First-principles data

Calculations on TiSnS4 (P2/m) with r2SCAN+rVV10 yield a single-crystal elastic constant C11 of 125 GPa, a single-crystal elastic constant C12 of 32.9 GPa, a single-crystal elastic constant C13 of 13.9 GPa, a single-crystal elastic constant C22 of 149 GPa, a single-crystal elastic constant C23 of 12.3 GPa and a single-crystal elastic constant C33 of 29.7 GPa. With r2SCAN+rVV10, we obtain for C16H10Br2F4N6O2 (P-1) a single-crystal elastic constant C11 of 23.4 GPa, a single-crystal elastic constant C12 of 8.6 GPa, a single-crystal elastic constant C13 of 20.4 GPa, a single-crystal elastic constant C22 of 25.8 GPa, a single-crystal elastic constant C23 of 7.6 GPa and a single-crystal elastic constant C33 of 24.6 GPa. Calculations on CaBiO(PO4) (P-1) with r²SCAN yield a single-crystal elastic constant C11 of 94.6 GPa, a single-crystal elastic constant C12 of 34.4 GPa, a single-crystal elastic constant C13 of 25.9 GPa, a single-crystal elastic constant C22 of 114 GPa, a single-crystal elastic constant C23 of 31.0 GPa and a single-crystal elastic constant C33 of 140 GPa. With r2SCAN+U, we obtain for MnV2TeO7 (P-1) a single-crystal elastic constant C45 of 0.0 GPa, a single-crystal elastic constant C46 of -3.6 GPa and a single-crystal elastic constant C56 of 0.2 GPa.